{"compound": "ScPt2Zn2", "space_group": "P4/mmm", "method": "GGA-PBEsol", "mass per unit volume [g/cm^3]": 11.42, "mean nearest-neighbour (NN) spacing [Å]": 2.630, "unit-cell edge length a [Å]": 3.629, "unit-cell parameter c [Å]": 6.245, "average Sc-site bond length (16 nearest neighbors) [Å]": 3.245}